Computed values

At the DFT (r2SCAN) level, polar o-phase HfO2 with Zr on 25% of cation sites, the dopants occupying neighbouring cation planes one after another, perpendicular to the Pca2_1 c axis (σ = 0, Hf24Zr8O64 cell, lowest unconstrained +P → −P path found for 32 f.u.) (remark: not checked against measurements) shows a barrier height for polarization switching of 63.7 meV per formula unit.

At the RPBE//rev-vdW-DF2 level, the reaction Ti(cyclo[CCHCHCHCHCH])(C6H6)* → Ti(C6H6)* + cyclo[CCHCHCHCHCH]* on Si-terminated C49-TiSi2(021) (axes a < c < b) shows a reaction barrier measured from the adsorbed reactant of 0.27 eV.

According to LAK on r2SCAN geometries, an O atom (bonded to 3 In and 1 Ga at 2.04 to 2.30 Å) in amorphous In-Ga-Zn oxide (In:Ga:Zn = 10:1:1) (defect-free, quenched sample 3) (remark: such values missed their lab check; a learned potential made the glass) has a ¹⁷O quadrupolar coupling constant C_Q of 0.54 MHz.

At the B3LYP-D4/C-PCM level, the second reaction intermediate of Si-Ge bond breaking in the wet etching of SiGe by aqueous HF2⁻ (cluster model SiH2(OH)-GeH3) (3 further explicit waters, etchant at 1 mol/L, associative path; at this point: with the bond broken and a new group on the center) shows a Si–Ge(leaving group) distance of 4.122 angstrom, an interatomic distance between Si and F in the new bond of 1.632 angstrom and an angle subtended at the central atom by the added group and the leaving group of 170 degrees.

At the RPBE//rev-vdW-DF2 level, MoF6 on Si-terminated tetragonal MoSi2(112) with 9.7 preadsorbed F atoms per nm² (supercell area of 1.24 nm²) (remark: the same calculation in rev-vdW-DF2 missed its lab check on clean surfaces; the surface itself rearranges; the layer rearranges into a higher form than its reference, and a lower one may exist; an adsorbed state may be short-lived; may include a further rebuilding of the surface) shows an adsorption energy, with more negative values meaning stronger binding of 0.15 eV.

According to a collision-limit estimate on CCSD(T)//PBE0-D3(BJ), the gas-phase reaction WCp(CO)2(NO) → W(CO)2(NO) + Cp (remark: not checked against measurements; a large T1 diagnostic) has an upper limit of log10 k∞ (k∞ in s⁻¹) at 200 °C of -41.4, an upper limit of log10 k∞ (k∞ in s⁻¹) at 300 °C of -30.5 and an upper limit of log10 k∞ (k∞ in s⁻¹) at 400 °C of -22.9.

At the LAK + Boltzmann transport with a constant mean free path level, Sc5Re2C7 (Cmmm) (r2SCAN structure, axes c < a < b) (remark: not checked against measurements) shows a transverse orbital magnetoresistance ratio averaged over three axes for field times mean free path of 100 T nm of 1.6 %, a transverse orbital magnetoresistance ratio averaged over three axes for field times mean free path of 1000 T nm of 52 %, a longitudinal Lorentz-force magnetoresistance Δρ/ρ0 (three-axis mean, B × mean free path = 100 T nm) of 0.90 % and a longitudinal Lorentz-force magnetoresistance Δρ/ρ0 (three-axis mean, B × mean free path = 1000 T nm) of 21 %.

According to DFT (PBEsol), the [111] asymmetric tilt GB, 25.9°, (-9 16 -7)/(-1 1 0), in fcc Rh (remark: not checked against measurements) has a grain boundary energy of 1.82 J m-2.

At the RPBE//rev-vdW-DF2 level, Al(CH3CH(CH2)CH3)3 adsorbed on Al/Ni-terminated NiAl(110) precovered with 3.0 (Cp) per nm² (supercell area of 1.64 nm²) (remark: the same calculation in rev-vdW-DF2 missed its lab check on clean surfaces; it may split as it lands; an adsorbed state may be short-lived; it binds differently on the clean surface) shows a shift in adsorption energy vs. the clean surface (positive if weaker) of -0.15 eV.

At the PBE0-D3(BJ) level, the gas-phase reaction GeMe3(OSiH3) → GeMe2(OSiH3) + Me shows a d_reactant(Ge-C), leaving ligand of 1.942 angstrom, a summed Wiberg-Mayer bond order to the departing ligand of 0.89, a relaxed force constant (1/compliance constant) of the scissile bond of 262 N/m, a Q_Bader(L), L = leaving ligand, reactant geometry of -0.38 e and an electronic bond dissociation energy without fragment relaxation of 378 kJ mol⁻¹.

At the ωB97M-V/SMD//B3LYP-D4 level, the Si–H bond-breaking reaction of the model silicon cluster SiH(SiH3)2-H with OH⁻ in water (microsolvated by 3 extra waters, 1 mol/L etchant, associative route) (remark: this method missed its lab check; the change with temperature is unreliable) shows a ΔG‡ at 80 °C (maximum rise in G from the reactants or any prior minimum) of 75.7 kJ mol⁻¹ and a per-bond log10 TST rate (rate in s⁻¹) for 1 M etchant at T = 80 °C of 1.7.

At the DFT (r2SCAN) level, an O atom (bonded to 2 In and 1 Ga; 2.67 Å from the defect) at an O vacancy (charge +2; the missing O was bonded to 1 Ga and 3 Zn; nearest metals Zn at 1.8 Å, Ga at 2.0 Å, Zn at 2.8 Å, Zn at 2.8 Å and In at 3.5 Å) in amorphous InGaZnO4 of low density (5.24 g/cm³) (remark: such values missed their lab check; a learned potential made the glass; includes a lasting rearrangement of the glass) shows a ¹⁷O quadrupolar coupling constant C_Q of 5.47 MHz and an EFG asymmetry parameter η of 0.58.

At the PBE0-D3(BJ)/SMD//B3LYP-D4 level, HF-induced splitting of Si(OSiH3)3-OSiH3 (SiO2 model cluster) at its Si–O bond under aqueous conditions (microsolvated by 3 extra waters, 1 mol/L etchant, associative route) (remark: this method missed its lab check) shows a ΔG‡ at 25 °C (maximum rise in G from the reactants or any prior minimum) of 71.8 kJ mol⁻¹ and a per-bond log10 TST rate (rate in s⁻¹) for 1 M etchant at T = 25 °C of 0.2.

According to BEEF-vdW on rev-vdW-DF2 geometries, an ordered monolayer of C6H6O (R-OH → RO* + ½ H2, R = phenyl) on unmodified copper (111) (surface density 4.55 molecules per nm², 2 in each cell) (remark: not checked against measurements) has an energy of reaction per attached molecule starting from the unfunctionalised substrate and the gas (negative if downhill) of -0.23 eV and a work function Φ of the uncoated substrate of 4.99 eV.

According to transition-state theory on r2SCAN+rVV10, the reaction [C4H11O3Si]* + Mo(CO)6 → [C4H11O3Si]Mo(CO)5* + CO at a full inhibitor layer of butyltrihydroxysilane (bound by Si(nBu)(OH)3 + NH2* → SiC4H11O3* + NH3; 3.4 per nm²) on amorphous Si3N4 with 4.3 NH2 and 4.3 NH per nm² (1.16 nm² cell, gas at 10 Pa) (remark: not checked against measurements; from a constrained structure, not a true saddle; its edge-sharing tetrahedra may be unusually reactive; one patch of a glass that a learned potential made; the separated products may be too high; the slab has a lower form; with estimated vibrations) has a lg(r_net / s⁻¹) per site, competing pathways excluded, T = 150 °C of -15.3, a lg(r_net / s⁻¹) per site, competing pathways excluded, T = 250 °C of -12.5 and a lg(r_net / s⁻¹) per site, competing pathways excluded, T = 350 °C of -10.5.

According to DD-RSH-CAM, Cl on N's site in InAl7N8 (Cm) (an ordered alloy, on the 2a site with 4 Al neighbours at a mean 1.94 Å) (remark: this charge state isn't settled) has a shortest Cl–Al separation, defect charge +2 of 2.34 angstrom, an off-centre displacement of the Cl atom at charge +2 of 0.06 angstrom, a shortest Cl–Al separation, defect charge 0 of 2.31 angstrom and an off-centre displacement of the Cl atom at charge 0 of 0.06 angstrom.

At the hybrid DFT (HSE06) level, a pair made of a substitutional boron atom and a substitutional gallium atom in silicon (Si) (most stable configuration of each charge state) (remark: the pair may not be bound) shows a lowest principal value of the force dipole tensor at defect charge q = -2, Fermi level at the top of the valence band (positive when it dilates the crystal) of -9.0 eV, an elastic dipole tensor, middle principal component, q = -2, EF at VBM, positive if the defect expands the lattice of -9.0 eV and an elastic dipole tensor, max. principal value (q = -2, EF at VBM, > 0 for expansion) of -8.1 eV.

At the PBE0-D3(BJ)/SMD//B3LYP-D4 with no outer waters level, the aqueous conversion of [Ru(C4H5NO4)(H2O)3]⁺ (octahedral, doublet, ligand bound by 1 amine N and 2 carboxyl O) to [Ru(C4H6NO4)(OH)(H2O)3]⁺ (octahedral, doublet, ligand bound by 1 amine N and 1 carboxyl O, protonated at carboxyl O) (balanced by liquid water; ligand, in any protonation state: L-aspartate) (remark: not checked against measurements) shows a standard Gibbs energy change (ΔG°, 25 °C) of 27.4 kJ mol⁻¹.

At the r2SCAN+rVV10 level, Zr(NEt2)4 adsorbed on α-cristobalite SiO2(101) with 4.9 single silanols per nm² (non-dissociative adsorption, θ = 0.61 nm⁻²) (remark: at best metastable, as a reacted form is lower in r2SCAN+rVV10) shows a surface deformation energy of 0.34 eV, a distortion energy of the adsorbate, E_dist,ads of 0.29 eV, an interaction energy between the deformed adsorbate and the deformed surface of -1.82 eV and a nonlocal correlation contribution to the adsorption energy (dispersion) of -0.78 eV.

According to ωB97X-D3(BJ), gaseous Ta(NEt)Cl3⁻ (doublet, anion of: trichloro(ethylimido)tantalum) has a vibrational zero-point energy of 2.007 eV.

At the DFT (r2SCAN) level, orthorhombic nickel monosilicide (NiSi) (Pnma) (MnP-type, b < a < c, uniaxial tension along [001], all other stress components relaxed) (remark: this method missed its lab check; the functionals may not fail in the same way; not well converged with the k-mesh, so an early peak may not be real) shows an ideal tensile strength (ITS, first local maximum in true stress) of 14.9 GPa and an ideal strength to Young's modulus ratio of 0.098.

At the CCSD(T)//PBE0-D3(BJ) level, the gas-phase reaction BiMe2 → BiMe + Me (remark: not checked against measurements) shows a BDE_298 of 164.4 kJ mol⁻¹.

At the DFT (PBEsol) level, Bi_4 cluster supported on a MoS2 monolayer (no chemical reaction with the support) (remark: the same calculation in r2SCAN+rVV10 missed its lab check; the flat form isn't level) shows an energy of the heaped or upright form less the flat-lying form of -1.78 eV.

According to r2SCAN+rVV10, Zr-doped wurtzite Al0.75Sc0.25N with Zr on 6.25% of cation sites and charge-compensating vacancies on 2.08% of cation sites ((0001) film, εxx = εyy = -3%, single SQS cell (Al32Sc12Zr3N48)) (remark: this method missed its lab check) has an ordinary component of the high-frequency dielectric tensor, E ⊥ c of 5.03 and an extraordinary component of the high-frequency dielectric tensor, E ∥ c of 5.28.

According to DFT (r2SCAN), an O atom (bonded to 2 In, 1 Ga and 1 Zn; 2.50 Å from the defect) at an O vacancy (charge 0; the missing O was bonded to 2 In and 2 Zn; nearest metals In at 1.7 Å, Zn at 2.1 Å, In at 2.2 Å, Zn at 2.6 Å and Ga at 3.2 Å) in non-crystalline In–Ga–Zn oxide with [In]:[Ga]:[Zn] = 3:1:1 (remark: not checked against measurements; a learned potential made the glass; with the core hole its sign may differ) has an initial-state chemical shift of the O 1s binding energy from its mean in the defect-free film of 0.33 eV and an initial-state O 1s core-level binding energy shift relative to the same atom in the defect-free structure of 0.20 eV.

According to transition-state theory on optB88-vdW//r2SCAN+rVV10 (no better than guessing on published processes), the initial uptake of bis(cyclopentadienyl)dihydridomolybdenum after the inhibitor aniline (100 Pa; a layer with a one-molecule gap in each cell wherever it stays) on bare W(110) versus amorphous Si3N4 with 4.3 NH2 and 4.3 NH per nm² (precursor at 10 Pa) (remark: r2SCAN+rVV10 missed its lab check on sticking probabilities; first steps on ideal surfaces, not a film's selectivity; one patch of a glass that a learned potential made; the slab has a lower form; this approach missed its lab check on selectivity; uptake on W(110) may be too high) has a log10 of the uptake selectivity for W(110) over Si3N4 (ratio of rates) at 150 °C of 18.5, a log10 of the uptake selectivity for W(110) over Si3N4 (ratio of rates) at 250 °C of 16.1 and a log10 of the uptake selectivity for W(110) over Si3N4 (ratio of rates) at 350 °C of 14.3.

According to HSE06 + transition-state theory with r2SCAN prefactors, oxygen vacancy in amorphous indium–zinc oxide (In:Zn atomic ratio 1:1) (realization no. 7 of the 162-atom cell) (remark: a learned potential made the glass; not checked against measurements; corrected for the glass's own relaxation) has a log₁₀ Dq (cm² s⁻¹), q = +2, at 100 °C of -20.4, a log₁₀ Dq (cm² s⁻¹), q = +2, at 200 °C of -16.3, a log₁₀ Dq (cm² s⁻¹), q = +2, at 300 °C of -13.7 and a log₁₀ Dq (cm² s⁻¹), q = +2, at 400 °C of -11.9.

According to RPBE, InP (F-43m) (in tension along [100], other stresses relaxed) (remark: not checked against measurements) has an engineering tensile strain at peak stress of 35 %.

According to DFT (r2SCAN), an O atom (bonded to 2 In and 1 Ga; 1.88 Å from the defect) at interstitial H (charge +1; as a hydroxyl; nearest metals In at 2.5 Å, In at 2.7 Å, Zn at 2.8 Å, In at 2.9 Å and In at 3.0 Å) in non-crystalline In–Ga–Zn oxide with [In]:[Ga]:[Zn] = 5:1:3 (remark: not checked against measurements; a learned potential made the glass; without the cell's charged background, about 0.2 eV higher per unit of positive charge; with the core hole its sign may differ) has an initial-state chemical shift of the O 1s binding energy from its mean in the defect-free film of -0.01 eV and an initial-state O 1s core-level binding energy shift relative to the same atom in the defect-free structure of 0.15 eV.

According to r2SCAN on HSE06 geometries, the titanium interstitial in 4H-silicon carbide (4H polytype, charge 0, spin 1, about Cs symmetry, nucleus: Si with 4 C at 1.87 to 1.98 Å and 1 Ti at 2.40 Å, 2.4 Å from the atom with the most spin) (remark: the ground state is unsure) has an atomic spin population (Voronoi partitioning) of 0.046 electrons.

At the ωB97M-V//ωB97X-D3(BJ) level, the gas-phase reaction Ru(dmbd)(CO)2 + cyclo[NHSiH2NHSiH2] → RuH(cyclo[NSiH2NHSiH2])(dmbd)(CO)2 (second reactant: a molecular model of a silazane ring of two Si; surface modeled: silicon nitride; dmbd: 2,3-dimethylbutadiene) (remark: not checked against measurements; a structure keeps a stray imaginary mode; part of the path wasn't followed, so the barrier may be higher) shows an enthalpy of the singlet transition state relative to the separated reactants at 298 K of 55.8 kJ mol⁻¹.

At the HSE06 ΔSCF on r2SCAN geometries level, a Ga atom (with a share of the trapped electrons; neighbours O at 1.86, 1.90, 2.01 and 2.18 Å; nearest metal In at 2.65 Å; 1.58 Å from the defect) at an O vacancy (charge 0; the missing O was bonded to 1 In and 3 Ga; nearest metals In at 1.5 Å, Ga at 1.6 Å, Ga at 2.7 Å, Ga at 2.7 Å and Ga at 3.1 Å) in a-In-Ga-O (cation ratio In:Ga = 1:1) (remark: not checked against measurements; a learned potential made the glass; includes a lasting rearrangement of the glass) shows a Ga 2p chemical shift in binding energy, referenced to the average of all Ga sites in the defect-free film of -0.34 eV.